First-principles data

Compound; Case; Method; Remark; net Bader charge of the zirconium atom in the ground state [e]; Bader charge on core-ionised Zr, counting the hole's positive charge [e]; Range of initial-state Zr 3d5/2 core-level shifts among like atoms (max − min) [eV]
bare monoclinic-phase ZrO2 (-111) substrate; "surface Zr atom (bonded to 8 O; 4.6 Å below the adsorbate-free surface's top heavy atom; one of 2 alike) beside reacted F2 (split into 2 × F (on Zr)), surface coverage 0.75 nm⁻²"; r²SCAN on r²SCAN+rVV10 geometries; other products may be lower; 2.65; 2.71; 0.10